We ran r²SCAN, against HSE06's band edges on the sodium interstitial (Na_{i}) in erbium oxyfluoride (ErOF) [No. 14] (remark: 4f levels left out) and found that its donor CTL below the CB minimum is 0.92 eV and its depth of the defect's deepest level from the nearer band edge is 0.92 eV.

When the gold interstitial (Au_{i}) in hafnium germanate (HfGeO4) [No. 88] is calculated with r²SCAN, against HSE06's band edges, the donor CTL below the CB minimum is 2.30 eV, the E_A − E_V is 4.17 eV and the depth of the defect's deepest level from the nearer band edge is 2.30 eV.

We ran r²SCAN+rVV10, against HSE06's band edges on the hydrogen interstitial (H_{i}) in rhenium sulfide selenide (ReSeS) [No. 2] and found that its donor CTL below the CB minimum is 0.50 eV, its E_A − E_V is 1.19 eV, its depth of the defect's deepest level from the nearer band edge is 0.50 eV and its ΔE_form(H_i, q = +1) at the VBM is 1.12 eV.

When a silver self-interstitial (Ag_{i}) in silver aluminum oxide (AgAlO2) [No. 33] is calculated with a hydrogen-like model (on r²SCAN's band mass) (remark: a hydrogen-like estimate), the donor CTL below the CB minimum is 0.07 eV and the depth of the defect's deepest level from the nearer band edge is 0.07 eV.